Computed values

Within PBEsol, LaYAl2O6 in #121 (uniaxial strain ∥ [001]: -1%) is found to have an a-axis lattice constant of 5.274 Å, a unit-cell edge length c of 7.463 Å, a density of 6.044 g/cc, an average distance from each atom to its closest neighbor of 1.986 Å, a shortest bond length from O to its first coordination sphere of 1.866 Å and a longest center-to-vertex distance in the O coordination polyhedron of 1.903 Å.
Within PBE, Ba2RuNbO6 in #123 is found to have a density of 6.879 g/cc, an average distance from each atom to its closest neighbor of 2.175 Å, an a-axis lattice constant of 4.102 Å, a unit-cell edge length c of 8.100 Å and an average distance from the Ru site to its 6 nearest neighbors of 2.061 Å.
MgCdSn2O6 in #146 (under biaxial strain of -0.75% in the (11-20) plane) was studied in PBE, where its a-axis lattice constant equals 5.432 Å, its unit-cell edge length c equals 14.54 Å, its density equals 6.263 g/cc, its average distance from each atom to its closest neighbor equals 2.087 Å, its shortest bond length from Mg to its first coordination sphere equals 2.090 Å and its longest center-to-vertex distance in the Mg coordination polyhedron equals 2.225 Å.
In the lab, unstrained AlAs (zincblende, F-43m) shows a smallest direct gap of 3.1 eV (low temperature). AlAs in #216 (using the AlP cell parameters) was studied in HSE06@PBE, where its calculated smallest valence-to-conduction band gap at the same k-point equals 3.619 eV.
double perovskite Sr2AlTaO6 was studied in WC, where its calculated electronic band gap equals 3.58 eV.
BaSnZr2O6 in #25 was studied in r2SCAN, where its m_e* equals 0.85 m_0.
InGaPSb in #25 was studied in PBE, where its a-axis lattice constant equals 4.253 Å, its unit-cell parameter b equals 4.316 Å, its unit-cell edge length c equals 6.124 Å, its density equals 4.982 g/cc, its average distance from each atom to its closest neighbor equals 2.559 Å and its shortest bond length from In to its first coordination sphere equals 2.608 Å.
Within r2SCAN, LuScTa2O8 in #8 (uniaxial strain ∥ [100]: -3%) is found to have a m_e* of 0.94 m_0.
TiSi3O8 in #160 was studied in HSE06, where its calculated smallest valence-to-conduction band gap at the same k-point equals 6.206 eV.
Within r2SCAN, Hf2Nb3C5 in #166 is found to have a DOS within ~0.2 eV of E_F of 0.285 states/eV per atom.
Within PBE+D3(BJ), NbWMo2S8 in #8 (remark: doubtful: the average over energy may be far from the value at the Fermi level itself, and can even change the other way) is found to have a DOS within ~0.4 eV of E_F of 0.239 states/eV per atom.
Within CHGNet 0.3.0 (machine-learned potential), CaLaAuSi3 in #38 (under biaxial strain of -1.5% in the (001) plane) is found to have a ΔE vs. the undeformed cell of 1.386 meV per atom and an average of the two in-plane principal stresses (tension taken as positive) of -0.690 GPa.
Within PET-OMat-S (machine-learned potential), In2B3As2Sb3 in Cm is found to have a G_H of 22.29 GPa, an E_Hill of 58.46 GPa, a Poisson's ratio from the Hill-averaged bulk and shear moduli of 0.311, a polycrystalline longitudinal sound velocity of 3.661 km s⁻¹, an isotropic aggregate V_S of 1.916 km s⁻¹ and an elastic Debye temperature θ_D of 230.3 K.
Within PBEsol, BaAuBi in P63/mmc is found to have a G_H of 24.29 GPa, an E_Hill of 61.81 GPa, a C11 of 104.1 GPa, a C12 of 52.43 GPa, a C13 of 21.69 GPa and a C33 of 50.17 GPa.
Within PBE, MnBi2Se2Te2 in R3m is found to have a maximum spin magnetic moment on a single atom of 4.224 Bohr magnetons.
Within PBE, VTaCSi in #160 is found to have an average volume per atom of 13.0 Å3/atom.
Within PBEsol, Pt8Bi2Te in #123 (pressurized to 3 GPa) is found to have a dilatation ΔV/V of -1.625 %.
Within rev-vdW-DF2, Hf7NbC4 in #160 is found to have a DOS within ~0.4 eV of E_F of 0.418 states/eV per atom.
Within LDA, HgMn3Te4 in #164 (FM state) is found to have a DOS within ~0.4 eV of E_F of 0.712 states/eV per atom, a near-E_F spin polarization of -11.07 % and a maximum spin magnetic moment on a single atom of 3.557 Bohr magnetons.
Within MACE-MPA-0 (machine-learned potential), InAlO3 in #8 is found to have a formation energy from the elements of -2.29 eV atom⁻¹.
cubic RbPbBr3 in #221 was studied in TPSS, where its calculated electronic band gap equals 1.87 eV.
LiAlBr4 in #115 was studied in r2SCAN+rVV10, where its average volume per atom equals 24.7 Å3/atom.
Within rev-vdW-DF2, MgSnO3 in #160 (under biaxial strain of +1% in the (0001) plane) is found to have an a-axis lattice constant of 3.300 Å, a unit-cell edge length c of 22.36 Å, a density of 4.511 g/cc, an average distance from each atom to its closest neighbor of 2.046 Å, a shortest bond length from O to its first coordination sphere of 1.906 Å and a longest center-to-vertex distance in the O coordination polyhedron of 2.147 Å.
Within HSE06, ScMnSe3 in #12 is found to have a maximum spin magnetic moment on a single atom of 4.074 Bohr magnetons.
Within PBE, PtCd in #166 is found to have a DOS within ~0.2 eV of E_F of 0.521 states/eV per atom and a Fermi-surface average of v_F of 7.147 10⁵ m/s.
Within r2SCAN, Cd4S2TeSe in #1 is found to have a m_h* (harmonic average over directions) of 0.294 m_0 and a relative energy taking the Pm atomic ordering with 46% unlike-species pairs as zero of 4.682 meV per atom.
NaLiTa2O4 in #164 (under biaxial strain of +0.8% in the (0001) plane) was studied in PBE, where its ΔE vs. the undeformed cell equals 2.081 meV per atom and its average of the two in-plane principal stresses (tension taken as positive) equals 3.961 GPa.
Within CHGNet 0.3.0 (machine-learned potential), a 2D form of ordered Sn0.5Ge0.5Se (+3.2% in-plane uniaxial strain perpendicular to the shortest lattice vector) is found to have a ΔE vs. the undeformed cell of 0.946 meV per atom and a uniaxial stress (tension positive) of 0.212 N/m.
Experimentally, unstrained GaN (2H, P63mc) has a band gap of 3.39 eV (300 K). wurtzite GaN (-1.5% axial strain along [0001] at fixed cross-section) was studied in HSE06@PBE, where its calculated electronic band gap equals 3.31 eV.
Within r2SCAN+D3(BJ), W2V2S5Te3 in #8 (under biaxial strain of -1.2% in the (100) plane) is found to have an a-axis lattice constant of 25.97 Å, a unit-cell parameter b of 3.276 Å, a unit-cell edge length c of 5.666 Å, a density of 7.041 g/cc, an average distance from each atom to its closest neighbor of 2.433 Å and a shortest bond length from Te to its first coordination sphere of 2.686 Å.
Within rSCAN, NiCu2Sn in #187 is found to have a DOS within ~0.2 eV of E_F of 0.576 states/eV per atom and a Fermi-surface average of v_F of 5.961 10⁵ m/s.
TiMoCo4 in #216 was studied in PBEsol, where its formation energy from the elements equals -0.15 eV atom⁻¹.